| formula | system | theory | remark | result |
|---|---|---|---|---|
| hydroxylated α-Al2O3(0001), with 15.3 bridging OH per nm² | Zr atom (in Cl2Zr; bonded to 2 Cl, and to 4 O of the surface) of the adsorbed product of the step O-H* + O-ZrCl3* → (O)2ZrCl2* + HCl (earlier: ZrCl4 binds at O-H and loses Cl as HCl), coverage 0.73 per nm² | HSE06 ΔSCF on r2SCAN+rVV10 geometries | not checked against measurements; the product may have lower forms; less sure for a transition metal in a compound | E_B(Zr 3d5/2) − E_B(Zr 3d5/2 of Zr bonded to 4 Cl in gas-phase ZrCl4) -3.56 eV |
| non-crystalline In–Ga–Zn oxide with [In]:[Ga]:[Zn] = 1:3:2 | Zn atom (bonded to 4 O; 3.35 Å from the defect) at interstitial H (charge -1; as H on metal; nearest metals Ga at 1.5 Å, Zn at 2.6 Å, Ga at 3.0 Å, Ga at 3.0 Å and Ga at 3.1 Å) | r2SCAN meta-GGA | such values missed their lab check; a learned potential made the glass; usually not the lowest form at this charge | C_Q(⁶⁷Zn) 21.4 MHz; asymmetry parameter of the nuclear quadrupole interaction 0.79 |
| SiI3N(C(CH3)(NCH(CH3)2))(CH(CH3)2)* on CoSi2(111) (Si termination) | - | RPBE//rev-vdW-DF2 | the same calculation in rev-vdW-DF2 missed its lab check; a lower, chelated state may have been missed | binding energy to the surface (negative if bound) 1.05 eV; formation energy relative to CH4(g), NH3(g), SiH4(g), HI(g) and H2(g) 7.56 eV |
| bare InP(110) | etch step *In + *PH2 + HCl(g) → *In-Cl + PH3(g) (HCl turning PH2 into PH3; once the site has reacted with 2 HCl), 1.47 nm² cell | transition-state theory on rev-vdW-DF2//r2SCAN+rVV10 | not checked against measurements; a higher saddle may lie on the way; the barrier may be largely the molecule's release from another site; the reference surface relaxed to a lower form | log10 r (r in s⁻¹ per free site) from the gas phase at 1 Torr, 25 °C 2.4; log10 r (r in s⁻¹ per free site) from the gas phase at 1 Torr, 250 °C 2.2; log10 r (r in s⁻¹ per free site) from the gas phase at 1 Torr, 600 °C 2.2; lg(k/s⁻¹) at 25 °C, reactant already adsorbed 2.6; lg(k/s⁻¹) at 250 °C, reactant already adsorbed 7.1; lg(k/s⁻¹) at 600 °C, reactant already adsorbed 9.5 |
| the gas-phase dissociative electron attachment e⁻ + HfCp2(OH)2 → HfCp2(OH) + OH⁻ | - | B2GP-PLYP-D3(BJ)//ωB97X-D3(BJ) | not checked against measurements | thermodynamic threshold (T = 0 K) 3.13 eV |
| otherwise H-passivated Si(001)-2×1 surface | reaction Ga(C2H5)3(g) → Ga(C2H5)2* + C2H5* (dissociative adsorption) at the two atoms of one dimer (bare Si and bare Si), surface supercell of 2.36 nm² | r2SCAN+rVV10 | - | ZPE contribution to the adsorption energy of the precursor state before reaction 0.01 eV; difference in zero-point energy between the product and the separated reactants (product minus reactants) 0.07 eV |
| fluorinated monoclinic HfO2(-111), with 18.3 F per nm² | reaction HfH* + F* + SiH4(g) → HfH2* + SiH3F(g) at a top Hf atom (originally bonded to already come out onto the surface, 6.3 Å from its site, and has 6 F), in a rebuilt form of the surface, 1.31 nm² cell | RPBE//r2SCAN+rVV10 | not checked against measurements; the surface has many rebuilt forms, and lower ones may exist; the surface is metastable, as it has a lower form | reaction energy for uptake of the ligand 0.59 eV |
| HfCl4/r-TiO2(110) (clean) | coverage 0.87 × 10¹⁴ cm⁻², molecular state | RPBE-D3//r2SCAN+rVV10 | not checked against measurements; depends on the slab's thickness; at best metastable, as a reacted form is lower in r2SCAN+rVV10 | ΔE_ads (negative means binding) -1.48 eV |